Computed values

Au-Cu compound Au2Cu3 (space group Immm, #71), (001) surface, 14.6 Å thin film / DFT-r2SCAN / mean distance to the nearest neighbour: 2.566 Å / distance between the film's outermost nuclei: 12.81 Å / shortest distance between two atoms: 2.499 Å
In2Si2O7 (space group C2/m), B substituting for Si, 1 in 8 / DFT-PBEsol / net spin moment of the cell: 1 μB / largest spin moment on one atom: 0.403 μB
HgZn2S3 (space group Fdd2), (010) surface, 5.9 Å film / DFT-r2SCAN / ionization potential: 6.03 eV
In6AlP3As4 (space group Cm, #8), sulfur replacing arsenic (SAs) (site 4 of 4), 1 in every 12 substituted / DFT-r2SCAN / substitution energy: -1.41 eV
Nb-W compound NbW (space group P4/nmm, #129), neutral niobium antisite on the tungsten site (NbW), 32 atoms/cell / vdW-DF3-opt2 / density of states within about 0.4 eV of the Fermi level: 0.698 states/eV per atom
Ag2S (silver(I) sulfide) (space group Cmcm, #63), lead replacing silver (PbAg) (6-fold site), 1 in every 16 substituted / optB88-vdW / calculated widest gap near the Fermi level: 0.488 eV / calculated gap between filled and empty levels: 0.000 eV [experiment: undoped Ag2S (P21/c): band gap 1.1 eV (approximate value)]
Co-Pd compound CoPd (space group P-6m2, #187), (11-20) surface, 6.6 Å thin film / HSE12s (remark: doubtful: the cells may be in different spin or electronic states, so their differences needn't come from the stated change) / density of states within about 0.2 eV of the Fermi level: 0.212 states/eV per atom / spin polarisation near the Fermi level: 30.47 %
hafnium niobium germanide (Hf2NbGe2) (space group P4/mbm, #127) / DFT (LDA) / density of states within about 0.4 eV of the Fermi level: 0.503 states/eV per atom
Ti-Ru-Al compound Ti5Ru6Al (space group Immm, #71), neutral vacancy on the ruthenium sublattice (VRu) (next to 1 Al and 7 Ti), 24 atoms/cell / DFT-HSE06 (remark: doubtful: the average over energy may be far from the value at the Fermi level itself, and can even change the other way) / density of states within about 0.4 eV of the Fermi level: 0.359 states/eV per atom
Ba2Zn2O2SeTe (space group P3m1, #156), nitrogen replacing selenium (NSe), 1 in every 4 substituted / DFT-HSE06 / calculated widest gap near the Fermi level: 2.596 eV / calculated gap between filled and empty levels: 0.000 eV
ordered Hf0.75Ti0.25Bi (space group Pmmn, #59), free-standing 2D crystal, 1 ML / HSE06+D3(BJ) (remark: doubtful) / density of states within about 0.2 eV of the Fermi level: 0.377 states/eV per atom
CrPd8 (space group I4/mmm) / MACE-MPA-0 (machine-learned potential) / energy of formation: -0.05 eV per atom
copper iron cobalt selenide (CuFeCo4Se8) (space group I-4m2, #119), neutral vacancy on the selenium sublattice (VSe) (next to 3 Co and 1 Fe), 28-atom cell, μi = μi(pure element) / r²SCAN+rVV10 (remark: not the ground state; doubtful: it includes the strain energy of another functional's geometry) / defect formation energy: 2.88 eV
Sr2ScSbO6 (space group I4/m, #87), neutral antimony antisite on the strontium site (SbSr), 30 atoms/cell / LC-ωPBE (remark: doubtful) / calculated widest gap near the Fermi level: 6.469 eV
Ti-Sn compound Ti2Sn (space group P63/mmc, #194), palladium replacing tin (PdSn), 1 in every 12 substituted / HISS / density of states within about 0.4 eV of the Fermi level: 0.450 states/eV per atom
barium phosphide (Ba5P3) (space group P63/mcm, #193) / OFR2 / calculated band gap: 0.00 eV
Pt-Cu compound Pt7Cu (space group Fm-3m, #225), tin replacing copper (SnCu), with 12.5% tin / DFT-r2SCAN / lattice constant a: 7.825 Å / mean distance from the doped site to its 12 nearest neighbours: 2.810 Å / change in volume per atom: 0.739 %
Sc-Ru-Sn compound ScRu3Sn2 (space group P-3m1, #164), (10-10) surface, 7.8 Å thin film / PBEsol+DMFT / largest lasting moment of a d shell in the paramagnet: 0.263 μB / largest instantaneous moment of a d shell: 1.497 μB / mass enhancement of the quasiparticles: 1.235
Ba2Cu4Zn5 (space group C2/m), (001) surface, 6.2 Å film / DFT-r2SCAN / mean distance to the nearest neighbour: 2.589 Å / distance between the film's outermost nuclei: 5.543 Å / shortest distance between two atoms: 2.365 Å
Fe-Rh-Cu compound Fe2Rh3Cu (space group P-3m1, #164), (10-10) surface, 7.2 Å thin film / DFT-PBEsol (remark: doubtful: the cells may differ in a second way, such as a distortion that only some of them made, so their differences needn't come from the stated change) / mean distance to the nearest neighbour: 2.504 Å / distance between the film's outermost nuclei: 5.420 Å / shortest distance between two atoms: 2.470 Å
gallium scandium aluminum oxide (Ga2ScAlO6) (space group R3, #146) / TASK / hole mass (harmonic mean over directions): 2.058 m_e
BaTeI (space group Immm, #71), (010) surface, 6.5 Å thin film / DFT-PBEsol / ionization potential: 5.05 eV
copper mercury indium selenide (CuHg2InSe4) (space group Cm, #8), neutral vacancy on the indium sublattice (VIn), 32 atoms/cell / DFT-r2SCAN / calculated gap between filled and empty levels: 0.000 eV
ordered Hf0.5Ti0.5S2 (space group P21, #4), (100) surface, 11.6 Å thin film / DFT-HSE06 / mean distance to the nearest neighbour: 2.387 Å / distance between the film's outermost nuclei: 10.90 Å / shortest distance between two atoms: 2.219 Å